| Formula | Space group | Case | Functional | Remark | Result |
|---|---|---|---|---|---|
| monoclinic FeRuRh8Ni2 | Cm, monoclinic | - | PBEsol | - | volume 13.0 A^3/atom |
| monoclinic TlInF3 | C2/m, monoclinic | (110)-oriented surface, 12.5 Å film | vdW-DF3-opt1 | - | conduction band minimum below the vacuum level 3.76 eV |
| trigonal SnSb11 | P3m1, trigonal | neutral Sn vacancy, 48-atom cell | MS-PBEl | - | mean density of states in a window of roughly ±0.4 eV centred on EF 0.341 states/eV per atom |
| orthorhombic TiS5 | Cmcm, orthorhombic | freestanding sheet, 1 layer | LDA | doubtful: it includes the strain energy of another functional's geometry | formation energy per atom -0.85 eV per atom |
| orthorhombic Sc4HfN5 | Immm, orthorhombic | B atom occupying a N lattice site (site 3 of 3), 20% B | r2SCAN | - | mean density of states in a window of roughly ±0.4 eV centred on EF 0.272 states/eV per atom |
| WMoS4 | - | neutral S-on-W antisite in a sheet, 24-atom cell, from the pure elements | SCAN+rVV10 | - | formation energy E_f 6.09 eV |
| cubic ZnO2 | Pa-3, cubic | - | HSE06 | - | volume 9.8 A^3/atom |
| trigonal Sr2Ca4La | P3m1, trigonal | (11-20)-oriented surface, 5.8 Å film | r2SCAN | - | surface formation energy 0.50 J/m^2 |
| La2Ni4InGa3 | P-4m2 | neutral La interstitial, 30-atom cell | optPBE-vdW | - | mean density of states in a window of roughly ±0.4 eV centred on EF 0.625 states/eV per atom |
| cubic TaIr7 | Fm-3m, cubic | neutral Ta vacancy, 32-atom cell, Ir-rich | OFR2 | doubtful: it includes the strain energy of another functional's geometry | formation energy E_f 0.88 eV |
| monoclinic BeHg5Te6 | Cm, monoclinic | (010)-oriented surface, 20.2 Å film | SCAN | doubtful: it includes the strain energy of another functional's geometry | surface formation energy 0.13 J/m^2 |
| hexagonal PdPtSn | P-62m, hexagonal | Zn atom occupying a Sn lattice site (next to 6 Pd and 3 Pt), 1 in 9 | HSE12s | - | mean density of states in a window of roughly ±0.4 eV centred on EF 0.258 states/eV per atom |